Simulation summary

crystal & space group & system & theory & remark & result & measured \\
\hline
HfZr$_2$PtTe$_8$ & P3m1, trigonal & neutral Zr vacancy (V$_{\mathrm{Zr}}$) (site 1 of 2), 36 atoms/cell & optB88-vdW & - & N(E) within ~0.4 eV of E$_F$ 0.414 states/eV per atom & - \\
Nb$_2$MoVS$_8$ & Pmm2, orthorhombic & neutral Nb vacancy (Vac$_{\mathrm{Nb}}$) (site 2 of 2), 24 atoms/cell & r²SCAN+D3(BJ) & - & N(E) within ~0.4 eV of E$_F$ 0.404 states/eV per atom; near-E$_F$ spin polarization 18.90 %; net spin magnetization integrated over the cell 1.305 μB; largest local magnetic moment (spin contribution) 0.934 μB & - \\
MnFeB$_3$ & Cmcm, orthorhombic & (001)-oriented surface, film thickness 7.4 Å & MACE-MPA-0 (machine-learned potential) & - & specific surface energy 2.5 J/m^2 & - \\
Ni7Sn & P-6m2 & Au substituting for Ni (site 1 of 3), 1 in 21 & GGA-PBEsol & - & substitution energy E$_{sub}$ -0.1 eV & - \\
Sn$_2$Si$_5$ & C2/m, monoclinic & - & GGA-PBEsol & - & computed HOMO-LUMO gap 0.048 eV & - \\
L12 NbRu$_3$ & - & W replacing Nb (W$_{\mathrm{Nb}}$), site fraction 1/8 & OFR2 & - & N(E) within ~0.4 eV of E$_F$ 1.072 states/eV per atom & - \\
BaIr2B2 & I4/mmm & Cl substituting for B, 1 in 10 & vdW-DF & doubtful: it includes the strain energy of another functional's geometry & substitution energy E$_{sub}$ -0.7 eV & - \\
Zr$_2$TiN & Immm, orthorhombic & (100)-oriented surface, film thickness 6.6 Å & LDA & - & work function Φ 3.2 eV & - \\
SrRhCoAs$_2$ & I$\bar{4}$m2, tetragonal & (100)-oriented surface, film thickness 3.9 Å & TM & - & magnetization M 0.2 μB/atom & - \\
AuAg$_4$Sn & - & (010)-cut slab, thickness t ≈ 9 Å (ordered-cell indices), Ga substitution at the outermost Sn sites & HSEsol & - & computed band gap 0.0 eV & - \\
Ag$_2$GaS$_3$ & Cc, monoclinic & - & PET-OMat-S (machine-learned potential) & - & Hill-averaged shear modulus G$_H$ 13.37 GPa; E$_{VRH}$ 37.24 GPa; Hill-averaged Poisson ratio 0.392; longitudinal sound speed in the polycrystalline material 4.013 km s⁻¹; transverse elastic wave velocity in the polycrystal 1.689 km s⁻¹; θ$_D$ from the mean sound velocity 201.3 K & - \\
ZrIr$_3$B$_4$ & P6$_3$/m, hexagonal & O replacing B (O$_{\mathrm{B}}$) (6-fold site), site fraction 1/16 & rMS-RPBEl & - & N(E) within ~0.4 eV of E$_F$ 0.227 states/eV per atom & - \\
SiO$_2$ (silicon dioxide) & P2$_1$2$_1$2$_1$, orthorhombic & - & HSE & - & computed largest spacing between adjacent energy levels near the Fermi level 7.506 eV; computed HOMO-LUMO gap 7.506 eV & SiO2 (amorphous, fused silica): band gap = 8.9 eV \\
In$_6$P$_3$As$_2$Sb & P1, triclinic & - & CAM-B3LYP & - & computed largest spacing between adjacent energy levels near the Fermi level 3.116 eV; computed HOMO-LUMO gap 3.116 eV & - \\
Ti5NbCo6 & Immm & (010) surface, 9.7 Å film & N12 & - & work function Φ 4.0 eV & - \\
InAl3P2As2 & P3m1 & neutral As vacancy (next to 3 Al and 1 In), 72-atom cell & HSE & - & computed largest spacing between adjacent energy levels near the Fermi level 0.805 eV; largest local magnetic moment (spin contribution) 0.204 μB & - \\